| Compound | Space group | experiment | Method | Result |
|---|---|---|---|---|
| NbF4 | I4/mmm, tetragonal | density = 4.01 g/cm³ (tetragonal, 298 K) | r2SCAN+rVV10 | D_calc 4.29 g/cm3; decomposition energy ΔEd (compound minus competing phases) 21 meV/atom; E_coh 5.31 eV/atom |
| Ba2InVO6 | P4mm | - | r2SCAN+rVV10 | D_calc 6.53 g/cm3; decomposition energy ΔEd (compound minus competing phases) 56 meV/atom; E_coh 5.72 eV/atom |
| ThMo6Se2S6 | P-1, triclinic | - | r2SCAN | D_calc 6.75 g/cm3; decomposition energy ΔEd (compound minus competing phases) -1 meV/atom; E_coh 5.21 eV/atom |
| Ca4Gd4Ti4Ta3NbO28 | P2/m, monoclinic | - | r2SCAN | D_calc 6.29 g/cm3; decomposition energy ΔEd (compound minus competing phases) 10 meV/atom; E_coh 6.94 eV/atom |
| RbTaVO5F | Cc, monoclinic | - | r2SCAN | D_calc 4.99 g/cm3; decomposition energy ΔEd (compound minus competing phases) 134 meV/atom; E_coh 5.91 eV/atom |
| CdPt3O4 | Pm-3n, cubic | - | PBEsol | D_calc 13.12 g/cm3; decomposition energy ΔEd (compound minus competing phases) 159 meV/atom; density of states at the Fermi level 0.17 per eV per atom |
| ZnSc2O4 | Fd-3m, cubic | - | r2SCAN | D_calc 4.38 g/cm3; decomposition energy ΔEd (compound minus competing phases) 40 meV/atom; E_coh 6.15 eV/atom |
| Mg3Zr12N16 | Im-3m, cubic | - | r2SCAN | D_calc 6.23 g/cm3; decomposition energy ΔEd (compound minus competing phases) 11 meV/atom; E_coh 6.64 eV/atom; density of states at the Fermi level 0.16 per eV per atom |
| monoclinic LiBO2 | - | density = 2.223 g/cm³ (298 K) | r2SCAN | D_calc 2.24 g/cm3; decomposition energy ΔEd (compound minus competing phases) 16 meV/atom; E_coh 5.91 eV/atom |
| TiSnO4 | I41md | - | r2SCAN | D_calc 5.66 g/cm3; decomposition energy ΔEd (compound minus competing phases) 49 meV/atom; E_coh 5.77 eV/atom |
| BiTeI | R-3m, rhombohedral | BiTeI (P3m1): density = 6.91 g/cm³ | r2SCAN+rVV10 | D_calc 6.61 g/cm3; decomposition energy ΔEd (compound minus competing phases) -26 meV/atom; E_coh 2.57 eV/atom |
| DyMg | Pm-3m | - | r2SCAN | D_calc 5.71 g/cm3; density of states at the Fermi level 1.28 per eV per atom |
| NiTe2O5 | C2/c, monoclinic | NiTe2O5 (Pnma): density = 5.71 g/cm³ (single crystal) | r2SCAN+U | D_calc 5.80 g/cm3; decomposition energy ΔEd (compound minus competing phases) 60 meV/atom |
| LaLu(BO3)2 | P2_1/m, monoclinic | - | r2SCAN | D_calc 6.14 g/cm3; decomposition energy ΔEd (compound minus competing phases) 50 meV/atom; E_coh 7.06 eV/atom |
| Ta2MoZnGa | Cmmm | - | r2SCAN+rVV10 | D_calc 12.54 g/cm3; decomposition energy ΔEd (compound minus competing phases) 132 meV/atom; E_coh 5.57 eV/atom; density of states at the Fermi level 0.33 per eV per atom |
| TiNb | Cmmm | - | r2SCAN | D_calc 6.57 g/cm3; decomposition energy ΔEd (compound minus competing phases) 47 meV/atom; density of states at the Fermi level 1.23 per eV per atom |
| Ba2Cu3O5 | Cmmm, orthorhombic | - | r2SCAN+U | D_calc 6.04 g/cm3; decomposition energy ΔEd (compound minus competing phases) 31 meV/atom |
| L12 TiAl3 | - | TiAl3 (I4/mmm): density = 3.4 g/cm³ | r2SCAN | D_calc 3.45 g/cm3; decomposition energy ΔEd (compound minus competing phases) 33 meV/atom; E_coh 4.27 eV/atom; density of states at the Fermi level 0.55 per eV per atom |
| LiCa4Al6Ge6 | Im-3m, cubic | - | r2SCAN | D_calc 3.72 g/cm3; E_coh 3.52 eV/atom; density of states at the Fermi level 0.455 per eV per atom |
| TiMoC2 | P6_3/mmc, hexagonal | - | r2SCAN | D_calc 6.91 g/cm3; E_coh 7.01 eV/atom; density of states at the Fermi level 0.081 per eV per atom |
| Ba2CrOsO6 | Fm-3m, cubic | - | r2SCAN | D_calc 8.03 g/cm3; decomposition energy ΔEd (compound minus competing phases) 22 meV/atom; E_coh 5.66 eV/atom |
| Zr4MoGe3 | P-31m | - | r2SCAN | D_calc 7.51 g/cm3; decomposition energy ΔEd (compound minus competing phases) 13 meV/atom; E_coh 5.79 eV/atom; density of states at the Fermi level 0.48 per eV per atom |
| TeS | P3_221, trigonal | - | r2SCAN+D4 | D_calc 4.53 g/cm3; decomposition energy ΔEd (compound minus competing phases) 50 meV/atom |
| Ag2BeSiSe4 | I-4, tetragonal | - | revTPSS | D_calc 5.32 g/cm3 |
| AgScTe2 | R-3m, rhombohedral | - | r2SCAN | D_calc 6.30 g/cm3; decomposition energy ΔEd (compound minus competing phases) 66 meV/atom; E_coh 3.73 eV/atom |
| Cs4AgCl3 | Pm-3m, cubic | - | r2SCAN | D_calc 3.40 g/cm3; decomposition energy ΔEd (compound minus competing phases) 65 meV/atom |
| Li2BaEr4Te6 | R3m, rhombohedral | - | r2SCAN | D_calc 7.04 g/cm3; decomposition energy ΔEd (compound minus competing phases) 48 meV/atom; density of states at the Fermi level 0.37 per eV per atom |
| Sc6O5N | P-3m1, trigonal | - | r2SCAN | D_calc 4.56 g/cm3; decomposition energy ΔEd (compound minus competing phases) 65 meV/atom; E_coh 6.60 eV/atom; density of states at the Fermi level 0.36 per eV per atom |
| Na14Cu7Ti5Sn2O28 | P2/m, monoclinic | - | r2SCAN+U | D_calc 4.55 g/cm3; decomposition energy ΔEd (compound minus competing phases) 36 meV/atom |
| 6R-CaSi2 | R-3m | density = 2.5 g/cm³ (298 K) | r2SCAN+rVV10 | D_calc 2.46 g/cm3; decomposition energy ΔEd (compound minus competing phases) -16 meV/atom; E_coh 4.39 eV/atom; density of states at the Fermi level 0.15 per eV per atom |
| RbLi2I3 | Pmn2_1, orthorhombic | - | r2SCAN+rVV10 | D_calc 3.48 g/cm3; decomposition energy ΔEd (compound minus competing phases) 47 meV/atom; E_coh 2.85 eV/atom |
| KAcTe2 | P6_3/mmc, hexagonal | - | r2SCAN+rVV10 | D_calc 5.27 g/cm3; decomposition energy ΔEd (compound minus competing phases) 14 meV/atom; E_coh 4.19 eV/atom |